| Crystal | Space group | Case | Method | Remark | Result |
|---|---|---|---|---|---|
| Ba2FeNbO6 | Fm-3m | - | MGGAC | not the ground state | magnetization M 0.5 Bohr magnetons per atom |
| CmPt2 | Fd-3m | neutral Pt vacancy, 24-atom cell | DFT-PBEsol | doubtful | electronic density of states near the Fermi level (within about 0.4 eV) 0.650 states/eV per atom; spin polarisation of the electronic states near the Fermi level -18.66 % |
| monoclinic Ag<sub>2</sub>Ga<sub>2</sub>STe<sub>3</sub> | C2 | point defect Sb<sub>Te</sub> (site 1 of 2), 1 in 12 | r²SCAN+D4 | - | net spin magnetic moment per cell 1 μB; largest local magnetic moment (spin contribution) 0.256 μB |
| Ti2Cu3Si | P63/mmc | (10-10) surface, 8.4 Å film | HSEsol | - | theoretical electronic band gap 0.0 eV |